Computed values

Task: estimate the r2SCAN-D4//ωB97X-D3(BJ) result for the gas-phase dissociative ionization e⁻ + SeH(NEtMe) → SeH⁺ + NEtMe + 2 e⁻ (remark: not checked against measurements).
Answer: thermochemical threshold energy at 0 K 11.62 eV

Q: What does ωB97M-V//ωB97X-D3(BJ) give for dissociative electron attachment to gas-phase NI2 giving NI⁻ (a weakly bound complex of fragments) + I (remark: not checked against measurements)?
A: The thermochemical threshold energy at 0 K is -0.32 eV.

Q: What does PBE0-D3(BJ)//ωB97X-D3(BJ) give for F⁻ formation from gaseous CuF(OH) by electron-induced ion-pair dissociation, leaving Cu(OH)⁺ (remark: not checked against measurements)?
A: The thermochemical threshold energy at 0 K is 9.86 eV.

Task: estimate the r2SCAN-D4//ωB97X-D3(BJ) result for the gas-phase electron-impact dissociative ionization SiCl2(OH)2 + e⁻ → OH⁺ + SiCl2(OH) + 2e⁻ (remark: not checked against measurements).
Answer: thermochemical threshold energy at 0 K 18.40 eV

Q: What does B2GP-PLYP-D3(BJ)//ωB97X-D3(BJ) give for the gas-phase dissociative electron attachment e⁻ + GaH2(NEtMe) → GaH2 + NEtMe⁻ (remark: not checked against measurements)?
A: The thermochemical threshold energy at 0 K is 2.92 eV.

Task: estimate the PBE0-D3(BJ)//ωB97X-D3(BJ) result for the gas-phase dissociative ionization e⁻ + Me2CO → CH3C(O)CH2⁺ (rearranged) + H + 2 e⁻ (parent molecule: acetone).
Answer: thermochemical threshold energy at 0 K 10.82 eV

Q: What does PBE0-D3(BJ)//ωB97X-D3(BJ) give for the gas-phase dissociative electron attachment e⁻ + SiH2(NsBu2) → SiH2⁻ + NsBu2 (remark: not checked against measurements)?
A: The thermochemical threshold energy at 0 K is 1.74 eV.

Q: What does CCSD(T)//ωB97X-D3(BJ) give for the dissociative attachment process e + NH2OH → H + H2NO⁻ in the gas phase (parent molecule: hydroxylamine) (remark: not checked against measurements)?
A: The thermochemical threshold energy at 0 K is 3.05 eV.

Q: What does r2SCAN-D4//ωB97X-D3(BJ) give for the dissociative attachment process e + SiClI2 → Cl + SiI2⁻ in the gas phase (remark: not checked against measurements)?
A: The thermochemical threshold energy at 0 K is 1.29 eV.

Q: What does B2GP-PLYP-D3(BJ)//ωB97X-D3(BJ) give for the gas-phase ion-pair formation e⁻ + Ti(C5Me5)(OMe) → Ti(C5Me5)⁺ + OCH3⁻ + e⁻ (remark: not checked against measurements)?
A: The thermochemical threshold energy at 0 K is 8.77 eV.

Q: What does ωB97M-V//ωB97X-D3(BJ) give for gas-phase negative ion formation via e⁻ + SiH2FCl → SiHFCl + H⁻ (remark: not checked against measurements)?
A: The thermochemical threshold energy at 0 K is 3.24 eV.

Q: What does ωB97M-V//ωB97X-D3(BJ) give for the gas-phase dissociative ionization e⁻ + AlMe2(OSiH3) → AlMe(OSiH3)⁺ + CH3 + 2 e⁻ (remark: not checked against measurements)?
A: The thermochemical threshold energy at 0 K is 10.04 eV.

Task: estimate the r2SCAN-D4//ωB97X-D3(BJ) result for the gas-phase dissociative electron attachment e⁻ + Mo(NtBu)2(NH2)2 → Mo(NtBu)2(NH2)⁻ + NH2 (remark: not checked against measurements).
Answer: thermochemical threshold energy at 0 K 2.59 eV

Q: What does ωB97M-V//ωB97X-D3(BJ) give for the gas-phase dissociative ionization e⁻ + nPr → C2H4 + CH3⁺ + 2 e⁻ (parent molecule: propyl radical) (remark: not checked against measurements)?
A: The thermochemical threshold energy at 0 K is 10.75 eV.

Task: estimate the PBE0-D3(BJ)//ωB97X-D3(BJ) result for NiCl(g) + e⁻ → Ni(g) + Cl⁻(g) (remark: not checked against measurements; the double hybrid and the other functionals disagree).
Answer: thermochemical threshold energy at 0 K 0.23 eV

Q: What does B2GP-PLYP-D3(BJ)//ωB97X-D3(BJ) give for the electron-induced loss of a singly charged hydrogen cation from gas-phase BH2(AsH3) leaving neutral BH(AsH3) and 2 free electrons (remark: not checked against measurements; a ground state's spin is unsure; a species has a lower, rearranged form; the neutral has a lower form)?
A: The thermochemical threshold energy at 0 K is 17.81 eV.